At the DFT-r2SCAN level, the (10$\bar{1}$2) facet of hexagonal BaPd$_{2}$Sn [P6$_{3}$/mmc] shows a specific surface energy of 0.82 J/m^2.
According to DFT-r2SCAN, monoclinic GeMg$_{63}$N$_{48}$Zn$_{8}$ [Cm] has a formation enthalpy of -0.76 eV atom⁻¹.
At the r2SCAN+rVV10 level, orthorhombic Cs$_{2}$Te$_{2}$Zn [Ibam] shows a modulus of elasticity in shear of 5 GPa and a Young's modulus of 13 GPa.
At the r2SCAN+rVV10 level, orthorhombic O$_{4}$TiV [Pmm2] shows an exfoliation energy of 25.9 meV/Å² and an exfoliation energy excluding the vdW contribution of 7.4 meV/Å².
According to DFT-r2SCAN, triclinic BeGeN$_{40}$Si$_{29}$ [P1] has a theoretical density of 3.30 g/cm³ and a cohesive energy (E$_{coh}$) of 5.93 eV atom⁻¹.
According to DFT-HSE06, monoclinic Lu$_{2}$Ge$_{2}$O$_{7}$ (lutetium pyrogermanate) [C2/m] has a calculated direct band gap of 5.74 eV, a calculated SOC-corrected band gap of 5.74 eV, a theoretical density of 6.71 g/cm³ and a ΔE vs. competing phases of -24 meV per atom.
According to DFT-r2SCAN, the (100) facet of orthorhombic AcO$_{3}$Y [Pnma] has an IP of 5.15 eV.
According to DFT-r2SCAN, monoclinic IrNi$_{2}$Pt$_{2}$ [P2/m] has a largest local moment of 1.03 Bohr magnetons, a volume magnetization μ$_{0M}$ of 0.51 T, a magnitude of the spin polarisation P at the Fermi energy of 39 % and an energetic preference for ferromagnetism over the lowest-lying alternative ordering of 25 meV per magnetic atom.
At the r2SCAN+rVV10 level, K2Sc9Te10 [P-3m1] shows a calculated VBM–CBM gap of 0.00 eV.
According to DFT-r2SCAN, the (210) facet of tetragonal Nb$_{9}$O$_{25}$P [I$\bar{4}$] has a specific surface energy of 1.15 J/m^2.
At the DFT-r2SCAN level, the (310) facet of tetragonal Ca$_{3}$Pt$_{2}$ [P4/mbm] shows an electron work function of 2.95 eV.
At the HSE06+D3 level, chalcopyrite BCuS$_{2}$ shows a net spin moment of 0.00 Bohr magnetons per atom.